alpha-GeTe, Si-for-Ge substitution, Δμi = 0 for all elements, relative to the elemental phases | HSE (remark: not checked against measurements) | formation energy with Fermi level in mid gap 0.58 eV | most stable charge with Fermi level in mid gap 0.00 e | formation energy with Fermi level at valence band top (charge 0) 0.58 eV
4H-CSi, vanadium-for-Si substitution, 2a site, 4-fold coordinated by C, average neighbour distance 1.88 Å, with elemental reservoirs | r2SCAN with HSE06 band edges (remark: not checked against measurements) | formation energy with Fermi level in mid gap 2.04 eV | most stable charge with Fermi level in mid gap 0.00 e
ZrO2 (space group P42/nmc), interstitial Co, with the pure elements as reservoirs | rev-vdW-DF2 with HSE06 band edges (remark: a lower state may be missing; not checked against measurements) | formation energy with Fermi level in mid gap 2.73 eV | most stable charge with Fermi level in mid gap 1 e
2H-MoSe₂, Ru interstitial, Δμi = 0 for all elements, relative to the elemental phases | HSE (remark: a lower state may be missing; a hybrid suits this metal reservoir poorly; not checked against measurements) | formation energy with Fermi level in mid gap 3.07 eV | most stable charge with Fermi level in mid gap 0.00 e | formation energy with Fermi level at valence band top (charge +2) 2.02 eV | formation energy with Fermi level at valence band top (charge +1) 2.47 eV | formation energy with Fermi level at valence band top (charge 0) 3.07 eV | formation energy with Fermi level at valence band top (charge -1) 4.03 eV